Calculated properties

With optB88-vdW, we obtain for orthorhombic PbCd7S8 (Amm2, No. 38) (remark: doubtful: it includes the strain energy of another functional's geometry) a formation energy of -0.69 eV atom⁻¹.

Calculations on Ga substituting for B (4-fold site) in KB3H8 (Cmcm) (1 in 12) with LDA yield a calculated largest gap near E_F of 4.744 eV and a calculated electronic gap between occupied and empty levels of 4.744 eV.

Calculations on tetragonal MgAgZn2 (I-4m2, No. 119) with PET-OMat-S (machine-learned potential) (remark: without LO-TO splitting) yield a highest-frequency Γ mode without LO–TO splitting of 245 1/cm.

With LDA, we obtain for a neutral N vacancy (site 1 of 6) in ScAl2N3 (Cm) (36-atom cell) a net magnetic moment of the simulation cell (spin only) of 0.999 μ_B and a maximum local spin moment of 0.156 μ_B.